Calculated properties

| Formula | Symmetry | System | Functional | Result |
|---|---|---|---|---|
| IrSnSe4 | P2/m | on the lattice of IrSnS4 | HSE06+D3(BJ) | calculated VBM–CBM gap 0.00 eV |
| ordered Ag$_{4}$Al$_{1.5}$Ga$_{1.5}$ | Pm | 67% unlike-species pairs, Pm ordering | DFT-r2SCAN | ΔE$_{f}$ 0.01 eV/atom |
| HfCe$_{2}$O$_{6}$ | P-3m1 | - | MACE-MPA-0 (machine-learned potential) | ΔE$_{f}$ -3.61 eV/atom |
| Ni$_{4}$Co$_{3}$Hf$_{2}$ | C2/m | -2.4% (010) biaxial strain | DFT-r2SCAN | DOS within ~0.2 eV of E$_{F}$ 0.703 states/eV per atom; spin polarization near the Fermi level -33.66 %; maximum spin magnetic moment on a single atom 1.542 Bohr magnetons; strain energy E$_{s}$ 15.68 meV/atom; ⟨σ$_{∥}$⟩ (tension positive) -8.278 GPa |
| Cd$_{6}$S$_{2}$Se$_{3}$Te | Pm | under uniaxial strain of -0.8% in the [001] direction | DFT-r2SCAN | cell parameter a 7.509 Å; unit-cell edge length b 4.346 Å; lattice parameter c 10.51 Å; density 5.341 g cm⁻³; mean nearest-neighbor separation 2.608 Å; shortest bond length from Te to its first coordination sphere 2.780 Å |
| RbIBr$_{2}$ | R-3m | - | SCAN | effective mass of electrons 0.85 m_e |
| OsMn$_{7}$ | I4/mmm | - | SevenNet-0 (machine-learned potential) | ΔE$_{f}$ 0.00 eV/atom |
| Mg$_{2}$PbSnSe$_{2}$Te$_{2}$ | P3m1 | -3% (0001) biaxial strain | DFT-HSE06 | V/N 30.6 Å³/atom |